Simulation summary

Crystal  Space group  Case  Theory  Remark  Result  experiment
Ge$_2$SiC  P-4m2, tetragonal  +1.5% uniaxial strain along [110]  DFT-LDA  -  computed electronic band gap 0.00 eV  -
AuGaS2  P42/m  -  DFT (PBEsol)  -  E$_{form}$ -0.40 eV atom⁻¹  -
LaIrSn$_3$  I4mm, tetragonal  -  DFT (PBEsol)  -  density 9.250 g cm⁻³; mean distance to the closest neighbouring atom 2.737 Å; a-axis length 4.758 Å; lattice parameter c 10.90 Å; average first-shell bond length around the Sn site 2.860 Å  -
CsRbKIrBr$_6$  F-43m, cubic  -  AM05  -  E$_{form}$ -1.18 eV atom⁻¹  -
Ni$_5$Al$_3$  Cmmm, orthorhombic  +1% biaxial strain in the (010) plane  EAM (force field)  -  cell volume per atom 11.3 A^3/atom  -
Pb$_2$TiNbO$_6$  P4/mmm, tetragonal  -1% biaxial strain in the (001) plane  HSE06 hybrid DFT  without LO-TO splitting  top zone-centre optical mode 592 cm⁻¹  -
Au$_5$GeSb  P4/mmm, tetragonal  -  DFT (PBEsol)  -  E$_{form}$ 0.03 eV atom⁻¹  -
A15 iron  -  -1.2% biaxial strain in the (001) plane  r2SCAN meta-GGA  -  lowest q = 0 optical phonon frequency ν$_{opt}$ (minus sign if imaginary) 107.8 cm⁻¹  -
YTlTeS  C2/m, monoclinic  -  DFT (PBEsol)  -  total (electronic + ionic) dielectric constant 24.9  -
ordered Zr$_{0.5}$Ti$_{0.5}$B$_2$  P6/mmm, hexagonal  1 + 1 superlattice  r2SCAN meta-GGA  -  density 5.373 g cm⁻³; mean distance to the closest neighbouring atom 2.014 Å; a-axis length 3.096 Å; lattice parameter c 6.790 Å; average bond length from Ti to its 12 closest atoms 2.389 Å; average bond length from Zr to its 12 closest atoms 2.543 Å  -
In$_4$BAs$_4$Sb  R3m, rhombohedral  -  SevenNet-0 (machine-learned potential)  -  cell volume per atom 27.5 A^3/atom  -
CdHg4Se5  I-4m2  -  r2SCAN meta-GGA  without LO-TO splitting  top zone-centre optical mode 178 cm⁻¹  -
ScZrRuCo  P4mm, tetragonal  -1.2% biaxial strain in the (100) plane  HSE06 hybrid DFT  without LO-TO splitting  top zone-centre optical mode 330 cm⁻¹  -
BiRhI$_6$  C2, monoclinic  -2.25% uniaxial strain along [100]  r²SCAN+D3(BJ)  -  lowest q = 0 optical phonon frequency ν$_{opt}$ (minus sign if imaginary) 20.41 cm⁻¹  -
BiAsSeTe$_2$  R-3m, rhombohedral  -  HSE06 hybrid DFT  -  computed electronic band gap 0.59 eV  -
CaZrPbO$_5$  P-1, triclinic  -1.2% uniaxial strain along [100]  DFT (PBEsol)  -  energy difference ΔE with respect to the unstrained lattice 0.855 meV per atom; longitudinal stress in uniaxial tension (+) or compression (−) -1.609 GPa  -
kesterite-type Cu$_2$ZnGeTe$_4$  -  -  PET-OMat-S (machine-learned potential)  without LO-TO splitting  top zone-centre optical mode 203 cm⁻¹  -
CsK$_2$Ac$_3$Te$_6$  C2/m, monoclinic  -  HISS+SOC  doubtful  effective mass of electrons 0.47 m0  -
CaMg$_3$Te$_4$  Pm-3m, cubic  -  HSE06 hybrid DFT  doubtful: it includes the strain energy of another functional's geometry  formation energy referenced to the Fm-3m phases of CaTe and MgTe 46.27 meV per atom  -
weberite-type La$_3$TaO$_7$  Cmcm, orthorhombic  -3% uniaxial strain along [010]  DFT (PBEsol)  -  cell volume per atom 14.4 A^3/atom  -
TiNb4  Fmmm  -  r2SCAN meta-GGA  -  cell volume per atom 17.8 A^3/atom  -
titanium ditelluride  I4/mmm, tetragonal  -  DFT-LDA  doubtful: it includes the strain energy of another functional's geometry  E$_{form}$ -0.15 eV atom⁻¹  TiTe2 (P-3m1): formation enthalpy -50.9 kcal/mol
WNbS$_2$Se$_2$  P-6m2, hexagonal  -  BEEF-vdW  -  cell volume per atom 21.6 A^3/atom  -
KCdP  P6$_3$/mmc, hexagonal  -  HSE06 hybrid DFT  -  E$_{form}$ -0.40 eV atom⁻¹  -
BaAgSn$_3$  I4mm, tetragonal  -  AM05  without LO-TO splitting  top zone-centre optical mode 168 cm⁻¹  -
Ba$_5$Sb$_2$OTe  P4/mmm, tetragonal  -  DFT-LDA  -  cell volume per atom 36.0 A^3/atom  -
BaMgS$_2$O$_8$  R-3, rhombohedral  +2.4% biaxial strain in the (10-10) plane  r2SCAN meta-GGA  -  cell volume per atom 13.1 A^3/atom  -
CdHgZn$_2$S$_4$  R3m, rhombohedral  -  PBEsol+U  -  computed electronic band gap 0.67 eV  -
Sr$_3$Ca$_3$SiS$_8$  R-3m, rhombohedral  -  r2SCAN meta-GGA  -  computed electronic band gap 1.52 eV  -
K2SnH6  P-3m1  -  DFT-LDA  without LO-TO splitting  top zone-centre optical mode 1561 cm⁻¹  -
SnPbW$_2$S$_8$  P1, triclinic  -  HSE06 hybrid DFT  -  N(E) within ~0.4 eV of E$_F$ 0.285 states/eV per atom  -
KAgTiF6  P312  -  SCAN0  -  computed electronic band gap 5.58 eV  -